Simulation summary

With r²SCAN, we obtain for the (010) surface of TiSi2 [Immm] (11.9 Å film) a surface energy σ of 1.9 J/m².
Calculations on a slab cut parallel to the (10-10) plane of TaMo<sub>3</sub>N<sub>4</sub> (thickness ~7 Å, P replacing the outermost N atoms) with LDA yield a density of states within about 0.2 eV of the Fermi energy of 0.666 states/eV per atom.
Calculations on a gallium atom occupying an aluminum lattice site in B2 NiAl [Pm-3m] (substitution level 1/16) with GGA-PBEsol yield a unit-cell parameter a of 2.863 Å, a mean dopant–neighbour distance over the 8 closest atoms of 2.481 Å and a volume change per atom of 0.072 %.
Calculations on Al substituting for Si (next to 1 Ge and 3 Si) in SiGe [R3m] (under +0.5% of biaxial strain in the (0001) plane ({111} on the underlying cubic axes), 1 in 16) with GGA-PBEsol (remark: doubtful) yield an energy of substitution of 0.6 eV.
Calculations on the (010) face of orthorhombic AgInSn [Amm2] (6.9 Å thin film) with GGA-PBEsol yield a surface energy σ of 0.6 J/m².
Calculations on a tin atom occupying a gallium lattice site (site 1 of 4) in triclinic Ga<sub>4</sub>Al<sub>4</sub>As<sub>3</sub>Sb<sub>5</sub> [P1] (substitution level 1/8) with GGA-PBE yield a calculated ε(lowest unoccupied) − ε(highest occupied) of 0.000 eV.
Calculations on a phosphorus atom occupying a selenium lattice site in orthorhombic Cu<sub>3</sub>SSe<sub>2</sub> [Cmcm] (substitution level 1/12) with GGA-PBE yield a unit-cell parameter a of 3.843 Å, a unit-cell parameter b of 6.901 Å, a c-axis lattice parameter of 17.09 Å, a mean dopant–neighbour distance over the 4 closest atoms of 2.260 Å and a volume change per atom of -0.740 %.
Calculations on the (10-10) surface of 2H-SiC [P63mc] (5.4 Å film, hydrogen-capped) with PBE+D3 (remark: doubtful: it includes the strain energy of another functional's geometry) yield a surface energy referenced to the bulk and molecular H<sub>2</sub> of 0.092 J/m².
With r²SCAN, we obtain for the (010) surface of HfWO4 [Cmmm] (10.5 Å film) an electron work function of 3.4 eV.
Calculations on Sn substituting for Mg in Mg2Ag [I4/mmm] (1 in 18) with r²SCAN yield a unit-cell parameter a of 3.331 Å, a c-axis lattice parameter of 10.51 Å, a mean dopant–neighbour distance over the 14 closest atoms of 3.194 Å and a volume change per atom of 1.049 %.
Calculations on the (010) face of monoclinic In<sub>2</sub>SbBi [P2<sub>1</sub>/m] (7.2 Å thin film) with GGA-PBE yield an electron work function of 4.0 eV.
With PET-OMAD-S (machine-learned potential), we obtain for a boron atom occupying a carbon lattice site in trigonal Si<sub>3</sub>CGe<sub>2</sub> [P3m1] ((0001) biaxial strain ε<sub>∥</sub> = +2.25% (ordered-cell indexing), 1 of 4 sublattice sites) an energy of substitution of -1.2 eV.
With GGA-PBE, we obtain for the (0001) face of trigonal V<sub>2</sub>Mn [P-3m1] (13.0 Å thin film) (remark: doubtful) a density of states within about 0.2 eV of the Fermi energy of 0.972 states/eV per atom.
Calculations on a neutral vacancy on the nitrogen sublattice (next to 4 In and 2 Y) in tetragonal Y<sub>2</sub>InN<sub>3</sub> [I4/mmm] (30-atom cell, chemical potentials of the pure elements) with LDA (remark: doubtful: it includes the strain energy of another functional's geometry) yield an E<sub>form</sub> of 1.9 eV.
Calculations on the (100) surface of Ge2Si3 [C2/m] (9.8 Å film, hydrogen-capped) with HSE yield a calculated band gap of 1.6 eV.
With GGA-PBE, we obtain for a neutral copper interstitial defect in tetragonal BaClBr [P4/nmm] (periodic cell with 24 atoms) a maximum host-atom displacement of 0.134 Å.